Formula	Symmetry	System	expt.	Functional	Remark	Result
BaRhSn$_4$	Cmcm	-	-	r2SCAN+rVV10	-	total magnetic moment per atom 0.00 μ_B/atom
clinopyroxene MgGeO3	C2/c	-	MgGeO3 (ilmenite, R-3): density = 4.97 g/cm³	r2SCAN	-	mass density 4.43 g/cm^3; energy above the convex hull of competing phases -8 meV per atom; cohesive energy of the solid 5.17 eV per atom
Ba2CoWO6	Fm-3m	-	-	r2SCAN+U	-	G-modulus 68 GPa; Young's modulus E 175 GPa
Ag$_2$PbS$_3$(110) slab	Cmc2$_1$	-	-	r2SCAN	-	ionisation energy 5.18 eV
Ga$_2$Hf$_5$N$_3$(01$\bar{1}$2) slab	R$\bar{3}$m	-	-	the study of adsorption in HSE06+D4 (starting from r2SCAN's structures)	-	E$_{ads}$ of CO (HSE06+D4) -1.53 eV
NiVTe2	P-3m1	-	-	r2SCAN	-	bulk modulus B 62 GPa
perovskite zinc metagermanate	Pnma	start: r²SCAN, carriers: electrons	-	G₀W₀@r2SCAN, with spin-orbit coupling where it matters, at 300 K	-	conduction-band density of states mass from G₀W₀ 0.26 m₀
Pr$_2$NbO$_4$(AsO$_4$)	I$\bar{4}$m2	-	-	r2SCAN	-	mass density 5.18 g/cm^3; energy above the convex hull of competing phases 48 meV per atom
Ag$_2$CdSnS$_4$	I$\bar{4}$2m	-	-	r2SCAN	-	G-modulus 14 GPa; Young's modulus E 40 GPa
ZnAlSbTe	Pmn2$_1$	-	-	r2SCAN+rVV10	-	bulk modulus B 54 GPa
AgPtPS$_2$	P2$_1$/c	-	-	HSE06	-	formation energy -0.47 eV per atom
ordered GeTe$_{0.8}$Se$_{0.2}$	I4/mmm	-	-	r2SCAN+rVV10	-	mass density 6.24 g/cm^3; cohesive energy of the solid 3.34 eV per atom
AlSiTe	R$\bar{3}$m	neutral Al vacancy, Al-rich	-	r2SCAN	-	formation energy 2.18 eV
BZT (barium zinc tantalum oxide)	-	-	-	r2SCAN	-	bulk modulus B 152 GPa
Zr$_3$GeN$_2$	P6$_3$/mmc	neutral N vacancy	-	r2SCAN	-	total magnetic moment change ΔM upon vacancy formation 0.00 Bohr magnetons
YGe$_{64}$	P$\bar{4}$3m	interstitial B	-	r2SCAN	with the framework broken	B binding energy (one added atom) -1.46 eV
Sc$_4$SnN$_3$	P6$_3$/mmc	-	-	r2SCAN	-	bulk modulus B 151 GPa
Mg$_2$ScTaO$_6$	R3	-	-	r2SCAN	-	bulk modulus B 173 GPa
NiAs-type FeSb	P63/mmc	-	density = 8.05 g/cm³ (hexagonal, X-ray diffraction)	r2SCAN	-	mass density 7.99 g/cm^3; energy above the convex hull of competing phases 90 meV per atom; cohesive energy of the solid 3.52 eV per atom; density of states at the Fermi level 0.51 per eV per atom
CsYZnTe$_3$	Cmcm	-	-	the study of doping limits (r2SCAN, against HSE06's band edges)	-	n-type Fermi-level limit below E$_C$ 0.37 eV; p-type pinning energy relative to the VBM -0.53 eV
Si2Se	Cmcm	interstitial Al	-	the study of a defect (r2SCAN+rVV10, against HSE06's band edges)	-	defect formation energy for a midgap Fermi level, minimized over the allowed atomic chemical potentials 3.30 eV; interstitial formation energy at mid-gap (elemental reference) 1.95 eV
Bi$_3$In$_5$Se$_{12}$	Ia$\bar{3}$d	-	-	HSEsol	-	total magnetic moment per atom 0.00 μ_B/atom
RaSm2W4O16	C2/c	-	-	HSE06	-	cell volume per atom 14.7 Å3/atom
Rb$_2$Zn$_5$As$_4$	Cmcm	-	-	r2SCAN+rVV10	-	formation energy -0.44 eV per atom